Computed values

Compound  Space group  System  Method  Remark  Result
YGa3Al2N6  P-4m2  -  r²SCAN  doubtful  directional harmonic mean hole mass ⟨1/m_h*⟩⁻¹ 0.843 m₀
ordered Mg₀.₂₅Zn₀.₇₅O  Cmmm  uniaxial [100] strain of -0.8%  r²SCAN  -  strain energy 0.424 meV atom⁻¹; uniaxial stress (tension positive) -1.790 GPa
SnCa₂SrO  P4/mmm  -  r²SCAN  -  Γ-point frequency of the computational cell's topmost phonon branch 384.7 cm⁻¹
ordered Cs₀.₅Rb₁.₅CuO₂  Amm2  -  r²SCAN  -  largest single-site spin moment (m_max) 0.417 μ_B
CoSr₂O₂Cl₂  I4/mmm  -  BLYP  -  electronic density of states near the Fermi level (within about 0.2 eV) 0.468 states/eV per atom; spin polarization around the Fermi energy -82.69 %; largest single-site spin moment (m_max) 2.157 μ_B
SnMnNa₂S₄  I-4  +1% biaxial strain parallel to (001)  r²SCAN+rVV10  doubtful: it relaxed to a cell whose proportions differ from the given one's by over 8%  largest single-site spin moment (m_max) 4.318 μ_B; strain energy 0.357 meV atom⁻¹; average in-plane stress (tensile positive) 0.249 GPa
Al₂BP₂As  I-4m2  uniaxial [100] strain of -1%  GGA-PBEsol  -  strain energy 0.875 meV atom⁻¹; uniaxial stress (tension positive) -1.547 GPa
ZrS₂  R-3m  -3% biaxial strain parallel to (0001)  evGW0@r²SCAN  -  theoretical minimum direct band gap 2.758 eV
Si₄C₃Ge  I-42m  +1% uniaxial deformation along [110], cell otherwise fixed  HSE06  -  ⟨d_NN⟩ 1.967 Å; smallest first-neighbour distance of silicon 1.912 Å; distance from Si to its farthest first-shell neighbor 1.974 Å
NiC₂N₂SeS  Cm  +3% uniaxial deformation along [010], cell otherwise fixed  HISS  -  net spin moment 0.3 μB per atom
Ca₂PF  Pmmn  -  rVV10  -  theoretical minimum direct band gap 1.148 eV
Nb₃Se  Pm-3n  -  MS-PBEl  -  electronic density of states near the Fermi level (within about 0.2 eV) 0.606 states/eV per atom
Au₂ThCs₂Te₄  C2/m  -  r²SCAN  doubtful  one-third of the trace of the high-frequency dielectric tensor 6.286; long-wavelength index of refraction (isotropic average) 2.507
ordered Sr₀.₅Ca₀.₅AuGa  P-3m1  uniaxial [1-100] strain of -0.75%  HISS  -  theoretical E_gap 0.0 eV
TiTaGe  I4/mmm  -  PBEsol+DMFT  -  max. long-lived d moment (PM state) 0.120 μ_B; highest instantaneous on-site magnetic moment of the d electrons 1.626 μ_B; QP mass enhancement 1.111
Al₂InScO₆  P-3m1  -  rMS-RPBEl  -  directional harmonic mean hole mass ⟨1/m_h*⟩⁻¹ 1.602 m₀
ordered CdS₀.₂Te₀.₈  R3m  uniaxial [1-100] strain of +0.8%  Stillinger-Weber (force field)  -  V/N 32 A^3/atom
Cu2Tl2Se3S  C2  at 4 GPa  SevenNet-l3i5 (machine-learned potential)  -  V/N 24 A^3/atom
Zn2CdHgS3Se  Pm  -  HSE06  -  smallest first-neighbour distance of cadmium 2.548 Å; distance from Cd to its farthest first-shell neighbor 2.568 Å
SnInZn  P4/nmm  -  HSE06  doubtful: it relaxed to a cell whose proportions differ from the given one's by over 8%  electronic density of states near the Fermi level (within about 0.2 eV) 0.358 states/eV per atom
chalcopyrite BeGeN₂  -  -  PET-OMat-S (machine-learned potential)  -  frequency of the lowest Γ-point optical mode (negative values denote imaginary frequencies) 250.1 cm⁻¹; κ_l,avg (300 K) 67.99 W/(m·K); in-plane (⊥ c) lattice thermal conductivity at 300 K 66.28 W/(m·K); κ_L,c(300 K) 71.41 W/(m·K); isotopically pure lattice thermal conductivity κ_pure at 300 K, averaged over x, y and z 82.30 W/(m·K)
CuTaTi  P4/nmm  at 9 gigapascals  r²SCAN  -  length of lattice vector a 3.152 Å; lattice parameter c 8.878 Å; volumetric mass density 11.01 g/cm³; ⟨d_NN⟩ 2.637 Å; smallest first-neighbour distance of copper 2.547 Å; distance from Cu to its farthest first-shell neighbor 2.615 Å
CoRh₂Hf  P4/mmm  -  HSE06  -  electronic density of states near the Fermi level (within about 0.2 eV) 0.391 states/eV per atom; spin polarization around the Fermi energy -59.96 %; largest single-site spin moment (m_max) 2.268 μ_B
NiRuSc₂  P4/mmm  -  AM05  -  V/N 16 A^3/atom
N  C2/c  at 6 gigapascals  rVV10  -  distance from N to its farthest first-shell neighbor 1.102 Å; ΔV/V -33.00 %
In₂AuPt₅  I4/mmm  -  r²SCAN  -  ρ(300 K) 20 μΩ·cm
Sc₂CS  P6₃/mmc  -  HSE06  -  enthalpy of formation -1.5 eV atom⁻¹
GaTlMg₂Li₂O₆  C2  -0.75% biaxial strain parallel to (001)  MACE-MPA-0 (machine-learned potential)  -  strain energy 0.920 meV atom⁻¹; average in-plane stress (tensile positive) -1.936 GPa
IrNaTe₂  P6₃/mmc  -  r²SCAN  -  V/N 26 A^3/atom
Zr₃S₃SeTe₂  Cm  -  r²SCAN  -  theoretical E_gap 0.4 eV
In3TiAl2Sb6  Pmm2  -  GGA-PBEsol  -  electronic density of states near the Fermi level (within about 0.4 eV) 0.329 states/eV per atom; spin polarization around the Fermi energy 66.41 %; largest single-site spin moment (m_max) 0.797 μ_B
Ge₃Pb₂C₃  Fmm2  -  GGA-PBEsol  -  V/N 17 A^3/atom